Calculated properties

Crystal, Space group, Method, Density [g/cc], E_hull (compound itself excluded from the hull) [meV/atom], Cohesive energy (E_coh) [eV per atom], DOS at E_F [per eV per atom]
PtBe, P6₃/mmc, r²SCAN, 14.22, 187, 5.32, 0.13